Task: estimate the r2SCAN+rVV10 result for monoclinic ordered La$_4$Sb$_{1.5}$As$_{1.5}$ (C2, No. 5).
Answer: n(La 5d) per atom summed over filled states 2.2, n(La 4f) per atom summed over filled states 0.2, centroid of the occupied La 4f PDOS (E$_F$ = 0) -1.78 eV, n(Sb 5s) per atom summed over filled states 1.5, centroid of the occupied Sb 5s PDOS (E$_F$ = 0) -9.30 eV and n(Sb 5p) per atom summed over filled states 3.6